Calculated properties

crystal, system, theory, remark, result
tetragonal GeO2, interstitial platinum atom, r²SCAN with HSE06 band edges, "a lower state may be missing; spin-orbit coupling matters here, and is left out; less sure for a partly filled d or f shell; a charge may not be stable; the host's gap may be too narrow", (+2/+1) CTL above the VBM 2.92 eV; (+2/+1) CTL below the CBM 0.83 eV; (+1/0) CTL above the VBM 2.93 eV; (+1/0) CTL below the CBM 0.83 eV
formation of [Co(C5H7O2)(H2O)4]²⁺ and 2 H2O from [Co(H2O)6]³⁺ and C5H7O2⁻ in aqueous solution, "ligand, in any protonation state: acetylacetonate", ωB97M-V/SMD//B3LYP-D4 with 12 explicit outer waters, this method missed its lab check; the method's mean absolute error on like measurements is 2.5 log units, lg K for complex formation at 25 °C 18.3; ΔrG° at 25 °C -104.3 kJ mol⁻¹
fluorinated (-111) facet of m-HfO2 carrying 18.3 F per nm², "one impact of a neutral 25 eV Ar atom, incident at 75° from the normal, on a line that passes 0.66 Å from F 1.8 Å above the top and 1.29 Å from F 1.0 Å above the top, slab at 0 K", r²SCAN molecular dynamics, "one trajectory, not a mean", "max. Ar depth relative to the highest host atom (positive below, negative above) -3.02 Å; distance of closest approach between the projectile and any F atom 1.72 Å; distance of closest approach between the projectile and any Hf atom 3.09 Å; max. recoil energy (target O atoms) 0.66 eV; max. recoil energy (target Hf atoms) 0.38 eV; max. recoil energy (target F atoms) 7.09 eV"
GaSb, silver substituting for gallium, r²SCAN+rVV10 with HSE06 band edges, "an unsure finite-size correction; spin-orbit coupling matters here, and is left out; less sure for a partly filled d or f shell; a charge may not be stable", (0/−1) CTL above the VBM 0.16 eV; (0/−1) CTL below the CBM 0.72 eV; (−1/−2) CTL above the VBM 0.36 eV; (−1/−2) CTL below the CBM 0.52 eV